First-principles data

formula; symmetry; system; theory; remark; result
Y5CoHg4; #123; under 2 GPa pressure; PET-OMat-S (machine-learned potential); -; V/N 24 Å³ per atom
In3Al5Sb7As; R3m; -; PET-MAD-S 1.6+D3(BJ) (machine-learned potential); without LO-TO splitting; highest phonon wavenumber at q = 0 (without LO–TO splitting) 356 cm-1
Hg5Mg2Te7; #166; -; DFT (r2SCAN); -; V/N 28 Å³ per atom
TaTiRu2; #123; -; PET-OMat-S (machine-learned potential); without LO-TO splitting; highest phonon wavenumber at q = 0 (without LO–TO splitting) 245 cm-1